Computed values

HSE06 run on Al2SeS [P-6m2], neutral Al vacancy (next to 1 Al and 3 Se), 32-atom cell finished: calculated HOMO-LUMO energy gap ΔEHL = 0.000 eV
revPBE run on orthorhombic dinickel silicide(100), 9.8-Å-thick slab finished: vacuum work function = 4.35 eV; vs experiment: Ni2Si (Pnma): work function = 4.94 eV
r²SCAN run on ordered PtGe0.5Si0.5(010) [#26], 6.1-Å-thick slab finished: calculated energy gap = 0.00 eV
r²SCAN+rVV10 run on Cu3Sn [#194] finished: electronic density of states near the Fermi level (within about 0.4 eV) = 0.251 states/eV per atom
HSE03 run on O4S2Sn3, two-dimensional (2D) nanosheet finished: valence band maximum below the vacuum level = 8.15 eV
PBE run on beta-SrSi2 [I41/amd], neutral O interstitial, 30-atom cell, Sr-rich finished: energy of formation = -3.10 eV
PBE run on F6GeKNa(110) [#216], 5.9-Å-thick slab finished: valence band maximum below the vacuum level = 8.30 eV
LAK run on Al5InSe3Te3, two-dimensional (2D) nanosheet (remark: doubtful) finished: valence band maximum below the vacuum level = 5.94 eV